First-principles data

[GGA-PBE] monoclinic Pb6S5Se(010) surface (C2/m), 6.3 Å film (remark: doubtful: the k-mesh, or the interpolation on it, may be too coarse): work function = 3.95 eV
[GGA-PBE] orthorhombic GeNiPtSi(100) surface (Pmn2_1), 3.6 Å film: ⟨dNN⟩ = 2.386 Å, film thickness (nucleus to nucleus) = 2.962 Å, shortest interatomic distance = 2.342 Å
[vdW-DF-cx] cubic Al4RhRu3 (Im-3m), neutral ruthenium vacancy, 32-atom cell, from the pure elements (remark: doubtful: it includes the strain energy of another functional's geometry): formation enthalpy = 1.67 eV
[GGA-PBEsol] orthorhombic HfN3TiZr (Imm2), neutral zirconium antisite on the hafnium site, 30-atom cell, from the pure elements: formation enthalpy = -0.02 eV
[MACE-MPA-0 (machine-learned potential)] Al4AsSb3 (Cm), neutral Al vacancy (site 4 of 4), 32-atom cell, from the pure elements: formation enthalpy = 1.57 eV
[GGA-PBE] monoclinic Na3Pb2 (C2/m): lowest Γ-point phonon frequency excluding acoustic modes (imaginary reported as negative) = 30.91 cm-1
[GGA-PBEsol] cubic cadmium selenide(110) surface (F-43m), 8.8 Å film: electron affinity = 4.48 eV [measured: CdSe (hexagonal, P63mc): electron affinity 4.95 eV]
[GGA-PBE] VAg3 (Pm-3m), (111) surface, 4.8 Å film: theoretical bandgap energy = 0.00 eV
[LDA] VTaNbC3 (Imm2) (remark: doubtful: it includes the strain energy of another functional's geometry): formation energy per atom = -0.61 eV per atom
[r²SCAN+D3(BJ)-ATM] Li3AlGa2S6 (C2), sheet, 2 layers: electron affinity = 4.32 eV
[GGA-PBEsol] Mn5Si3-type pentatitanium trisilicide, germanium-on-silicon substitution, 1 in 12: a = 7.408 Å, lattice parameter c = 5.077 Å, doped-site bond distance d_avg, averaged over the 11 nearest neighbours = 2.719 Å, lattice volume change on a per-atom basis = 0.345 %
[GGA-PBEsol] monoclinic HfO2 (P21/c), (010) surface, 10.3 Å film: electron affinity = 1.78 eV [measured: HfO2 (phase not stated): electron affinity 2.7 eV]
[r²SCAN] monoclinic AlAs2Ga3P2(010) surface (Cm), 9.8 Å film: electron affinity = 4.36 eV
[AM05] monoclinic LuO3Y (C2/m): directionally averaged hole effective mass (harmonic mean) = 0.904 m_e
[SevenNet-l3i5 (machine-learned potential)] hexagonal CoMn(11-20) surface (P-6m2), 7.3 Å film: surface formation energy = 3.05 J/m2
[SevenNet-l3i5 (machine-learned potential)] cubic In4MnNi8Re3 (Pm-3m): arithmetic mean of the Voigt and Reuss shear moduli = 32.41 GPa, E_Hill = 90.76 GPa, frequency of the highest optical mode at Γ in the computed cell = 246.5 cm-1, Voigt-Reuss-Hill Poisson ratio ν_VRH = 0.400, longitudinal wave speed cL in a polycrystal = 4.146 km s⁻¹, speed of sound (shear waves, polycrystal) = 1.692 km s⁻¹